DFT results

| Formula | Symmetry | Case | Theory | Remark | Surface energy σ [J/m^2] |
|---|---|---|---|---|---|
| cubic Sr<sub>2</sub>NiO<sub>4</sub>(311) surface | No. 227 | - | r2SCAN | perhaps lowered by a distortion | 0.35 |
| tetragonal Fe<sub>3</sub>CoAl<sub>4</sub>(001) surface | No. 123 | - | r2SCAN | - | 2.66 |
| orthorhombic CrGa(210) surface | No. 62 | - | r2SCAN | - | 1.12 |
| tetragonal MoCr<sub>2</sub>Mn<sub>2</sub>(118) surface | No. 139 | - | r2SCAN+rVV10 | - | 2.70 |
| tetragonal Co<sub>3</sub>Si<sub>5</sub>(001) surface | No. 118 | - | r2SCAN | perhaps lowered by a distortion | 0.82 |
| TiW2CoB3 | Cmcm | (131) surface, no spin | r2SCAN | - | 3.57 |
| TiMnOsAl | F-43m | (111) surface | r2SCAN+rVV10 | - | 2.41 |
| Zn11Sn3Ge4Sb2Te10 | I-4m2 | (101) surface | r2SCAN+rVV10 | - | 0.59 |